BaAu2 (P6/mmm), (20-21) surface by r2SCAN meta-GGA => E_surf 0.65 J/m2
Mn5Co6Ga (Immm), (001) surface by r2SCAN meta-GGA => E_surf 2.19 J/m2
Hf4AlP(332) (I422, no. 97) by r²SCAN+rVV10 => E_surf 2.40 J/m2
InMo3Te3(23-50) (P63/m, no. 176) by r²SCAN+rVV10 => E_surf 0.30 J/m2
BaAlBO4(010) (Cm, no. 8) by r2SCAN meta-GGA => E_surf 1.11 J/m2
AgCuIn2Te2Se2(11-1) (C2, no. 5) by r²SCAN+rVV10 => E_surf 0.45 J/m2
Pd13Al2(13-2) (C2/m, no. 12) by DFT (PBEsol) => E_surf 1.65 J/m2
Rh2Zn2B(031) (Cmcm, no. 63) by r2SCAN meta-GGA (remark: perhaps lowered by a distortion) => E_surf 1.64 J/m2
YRhAg(010) (Cmcm, no. 63) by r2SCAN meta-GGA => E_surf 1.33 J/m2
Na3GdI6(001) (C2, no. 5) by r2SCAN meta-GGA => E_surf 0.11 J/m2
Hf15WO32(10-1) (Cm, no. 8) by r2SCAN meta-GGA => E_surf 1.35 J/m2
Gd3BiO3 (C2/m), (100) surface by r²SCAN+rVV10 => E_surf 0.89 J/m2